Simulation summary

Compound	Space group	Case	Method	Result
BaZnO2	P3_121, No. 152	carriers: electrons	a thermal average over PBEsol's bands (fitted to HSE06's)	electron conductivity effective mass (HSE06) 0.399 mₑ
KInO2	P6_3/mmc, No. 194	carriers: electrons	a thermal average over PBEsol's bands (fitted to HSE06's)	electron conductivity effective mass (HSE06) 0.337 mₑ
GaSe	P-3m1	carriers: electrons	a thermal average over PBEsol's bands (fitted to HSE06's)	electron conductivity effective mass (HSE06) 0.155 mₑ
Rb2ScInO4	P2/m, No. 10	carriers: electrons	a thermal average over PBEsol's bands (fitted to HSE06's)	electron conductivity effective mass (HSE06) 0.361 mₑ
MgCd2P2	P-3m1	carriers: electrons	a thermal average over PBEsol's bands (fitted to HSE06's)	electron conductivity effective mass (HSE06) 0.227 mₑ
spinel Cd2SiO4	-	carriers: electrons	a thermal average over PBEsol's bands (fitted to HSE06's)	electron conductivity effective mass (HSE06) 0.313 mₑ
2H-LiTaSe2	-	carriers: electrons	a thermal average over PBEsol's bands (fitted to HSE06's, with spin-orbit coupling)	electron conductivity effective mass (HSE06) 0.477 mₑ
TlSmSe2	R-3m, No. 166	carriers: both	a thermal average over PBEsol's bands (fitted to HSE06's)	electron conductivity effective mass (HSE06) 0.925 mₑ; hole conductivity effective mass (HSE06 bands) 0.265 mₑ
CaCu2S2	P-3m1, No. 164	-	a thermal average over PBEsol's bands (fitted to HSE06's)	electron conductivity effective mass (HSE06) 0.240 mₑ
CaSn(BO3)2	R-3	carriers: electrons	a thermal average over PBEsol's bands (fitted to HSE06's)	electron conductivity effective mass (HSE06) 0.709 mₑ
LiBaP	P63/mmc	carriers: electrons	a thermal average over PBEsol's bands (fitted to HSE06's)	electron conductivity effective mass (HSE06) 0.445 mₑ
CaMg2Sb2	P-3m1	carriers: electrons	a thermal average over PBEsol's bands (fitted to HSE06's)	electron conductivity effective mass (HSE06) 0.303 mₑ
6H-PbI2	-	-	a thermal average over PBEsol's bands (fitted to HSE06's, with spin-orbit coupling)	electron conductivity effective mass (HSE06) 0.389 mₑ